DFT results

With r2SCAN+rVV10, we obtain for one H2O molecule on free-standing graphene with a four-atom hole (one C and its three neighbours) (permeation TS) a longest O-H bond length in the molecule of 0.960 Å, a widening of the opening (mean in-plane move of the nearest atoms away from the guest) of 0.11 Å, a largest displacement of an atom of the sheet of 0.17 Å and a deformation energy of the sheet of 0.40 eV.